MgWOsZn (space group F4̄3m) / r2SCAN / volume 14.7 Å^3/atom
Mg₁₁BeSi₁₂SbAs₂₃ (space group P1) / r2SCANh / volume 23.1 Å^3/atom
NdZrSb (space group I4/mmm) / r2SCAN / volume 27.0 Å^3/atom
KMnW₂O₈ (space group P1̄) / r2SCAN+U / volume 13.0 Å^3/atom
LiCa₂IBr₂ClF (space group P2₁/m) / r2SCAN+rVV10 / volume 25.2 Å^3/atom
KHg₄In₂ (space group I4/mmm) / r2SCAN / volume 27.4 Å^3/atom
Nb₃V₂Te₄ (space group Cm) / r2SCAN+rVV10 / volume 22.6 Å^3/atom
MoTe (space group P63/m) / r2SCAN / volume 29.1 Å^3/atom
MgHgAs₄ (space group F222) / r2SCAN / volume 25.1 Å^3/atom
Ti3Si2 (space group P63mc) / LDA / volume 14.6 Å^3/atom
Ca₃Cu₂O₄Cl₂ (space group I4/mmm) / r2SCAN+rVV10 / volume 14.1 Å^3/atom
PtMo₂O₈ (space group C2/c) / HSE06 / volume 12.1 Å^3/atom